Calculated properties

| Formula | Functional | Remark | Calculated band gap E_g including band-tail states [eV] |
|---|---|---|---|
| amorphous Si68Al26Sc6 oxynitride with 35% N | DFT-HSE06 | a learned potential made the glass | 4.137 |